According to r²SCAN, Cr4Al13Si4 in F-43m has a ΔH_f of -0.12 eV/atom.

At the r²SCAN level, Ag7Zr6F31 in R-3 shows an electron effective mass in the ab plane of 0.76 m0 and a m_e*[001] of 0.86 m0.

At the r²SCAN+SOC level, CuCoS2 in R-3m shows a spin splitting ΔE_VB of 0.00 meV, a valence-band spin-splitting strength α_v of 0.00 eV Å, a spin splitting Δ_CB of 0.00 meV and a coefficient α of the linear-in-k spin splitting in the conduction band of 0.00 eV Å.

According to r²SCAN, RbK2Al3F12 in R-3m has a ΔH_f of -3.62 eV/atom.

According to r²SCAN+rVV10, Rb2TlTeSe in P21/m has an interband contribution to ε_2 at 0.5 eV of 1.1, an interband contribution to ε_2 at 0.75 eV of 0.41, an interband contribution to ε_2 at 1 eV of 0.00, an interband contribution to ε_2 at 1.25 eV of 0.23, an interband contribution to ε_2 at 1.5 eV of 0.71 and an interband contribution to ε_2 at 2 eV of 1.5.

At the r²SCAN level, Sc2Rh2In3 in C2/m shows a position of the reflectivity dip of 600 nm and a minimum reflectance of the dip of 46 %.

According to r²SCAN, Mg3Rh2PdIn3 in P-62m has a density of states at the Fermi level of 0.40 per eV per atom.

At the HSE level, Ca2FeCrO5 in Pnma shows a calculated E_gap of 2.99 eV.

At the r²SCAN+U level, Ba2CuMn2F14 in C2/c shows an average atomic basin volume of barium from Bader analysis of 24.1 Å³, an average atomic basin volume of copper from Bader analysis of 9.3 Å³, an average atomic basin volume of manganese from Bader analysis of 6.2 Å³ and an average atomic basin volume of fluorine from Bader analysis of 14.0 Å³.

At the r²SCAN level, SrZr5N7 in Cmcm shows a perceptual lightness L* of 54, a CIELAB a* (+ red, − green) of -2, a yellowness (b*) of -11 and a chroma (C*_ab) of 11.

According to r²SCAN, Ni6CuGa5 in Cmmm has a ρλ product along the least favorable axis of 8.49 ×10⁻¹⁶ Ω m².

According to r²SCAN, Ba3Mg2Au4In2 in P-3m1 has a 5p-projected electron count per Ba site in the occupied bands of 6.0, a barycentre of the filled part of the Ba 5p band referenced to the Fermi energy of -13.93 eV, a 5d-projected electron count per Au site in the occupied bands of 9.8, a barycentre of the filled part of the Au 5d band referenced to the Fermi energy of -4.69 eV, a 5s-projected electron count per In site in the occupied bands of 1.6 and a barycentre of the filled part of the In 5s band referenced to the Fermi energy of -5.44 eV.

At the r²SCAN level, Ca6Au5P in Immm shows a distance between the nearest calcium and gold atoms of 3.02 Å and a distance between the nearest calcium and phosphorus atoms of 3.03 Å.

At the r²SCAN+rVV10 level, Tl2HgGeCl6 in P-1 shows an average Tl Bader charge of 0.79 e, an average Hg Bader charge of 0.94 e, an average Ge Bader charge of 1.21 e and an average Cl Bader charge of -0.62 e.

At the r²SCAN+rVV10 level, BaUCuAs3 in Cmcm shows an unsigned on-site spin magnetic moment (U, w/ SOC) of 0.31 μB.

At the r²SCAN level, SrAgGa2Ge in Imm2 shows a V_zz(Sr) of 1.79 ×10²¹ V/m², a strontium electric field gradient (EFG) asymmetry parameter of 0.18, a Sr quadrupolar coupling magnitude of 13.2 MHz, a highest Sr NQR frequency of 2.19 MHz, a V_zz(Ag) of -5.74 ×10²¹ V/m² and a silver electric field gradient (EFG) asymmetry parameter of 0.49.